Calculated properties

[DFT (r2SCAN)] cubic Si₄C₃Ge [P4̄3m, #215] (remark: doubtful): DOS near EF (about ±0.2 eV) = 0.079 states/eV per atom
[LDA (VWN)] orthorhombic TiNbAl₆ [Cmmm, #65], -1.5% uniaxial deformation along [100], cell otherwise fixed: DOS near EF (about ±0.2 eV) = 0.314 states/eV per atom